Computed values

Ta3Re4Si in Pmmm, at the lattice parameters of V3Re4Si by MVS -> density of states within about 0.2 eV of the Fermi level 0.404 states/eV per atom
Ti2Ru7 in Fmmm, uniaxial [001] strain of +0.5% by DFT-HSE06 -> density of states within about 0.2 eV of the Fermi level 0.848 states/eV per atom, energy relative to the unstrained cell 0.221 meV/atom, uniaxial stress, positive in tension 1.090 GPa
RaCrF6 in R-3m by LDA+SOC -> density of states within about 0.2 eV of the Fermi level 0.934 states/eV per atom, largest spin moment on one atom 1.657 μB
HfRu3N4 in C2/m by DFT-PBEsol -> density of states within about 0.2 eV of the Fermi level 0.614 states/eV per atom
InGeP in R3m by BLYP -> density of states within about 0.2 eV of the Fermi level 0.299 states/eV per atom, mean Fermi velocity 7.632 10⁵ m/s
Nb3Mo2Cu in P4/mmm by r²SCAN+SOC -> density of states within about 0.2 eV of the Fermi level 0.846 states/eV per atom
Sc3SiS2 in Immm by DFT-HSE06 -> density of states within about 0.2 eV of the Fermi level 0.234 states/eV per atom
Sr2Zn4Ga3Sn in P-4m2, under an applied pressure of 6 GPa by DFT-HSE06 -> density of states within about 0.2 eV of the Fermi level 0.284 states/eV per atom
CoPtNi6 in P-6m2 by PBEsol+SOC -> density of states within about 0.2 eV of the Fermi level 1.662 states/eV per atom, largest spin moment on one atom 1.861 μB, largest orbital moment on one atom, in size 0.091 μB
Zn5Cu in P4/mmm, on the lattice of Ag5Cu by DFT-r2SCAN -> density of states within about 0.2 eV of the Fermi level 0.343 states/eV per atom
Ag2S3 in R-3m, at 7.5 GPa by rVV10 -> density of states within about 0.2 eV of the Fermi level 0.451 states/eV per atom
NbV5 in P-3m1, uniaxial [0001] strain of +2% by DFT-PBEsol -> density of states within about 0.2 eV of the Fermi level 1.674 states/eV per atom, energy relative to the unstrained cell 1.714 meV/atom, uniaxial stress, positive in tension 1.611 GPa
CrPb2 in P6222 by optB88-vdW+SOC -> density of states within about 0.2 eV of the Fermi level 0.606 states/eV per atom, largest spin moment on one atom 4.006 μB, largest orbital moment on one atom, in size 0.013 μB
Nb, uniaxial [001] strain of -1% by PBEsol+SOC -> density of states within about 0.2 eV of the Fermi level 1.544 states/eV per atom, mean Fermi velocity 5.510 10⁵ m/s, energy relative to the unstrained cell 0.813 meV/atom, uniaxial stress, positive in tension -1.547 GPa
HfSnPtTe6 in P3m1, under an applied pressure of 3 GPa by rev-vdW-DF2 -> density of states within about 0.2 eV of the Fermi level 0.466 states/eV per atom
ReMo2Te6 in C2/m by r²SCAN+rVV10 -> density of states within about 0.2 eV of the Fermi level 0.562 states/eV per atom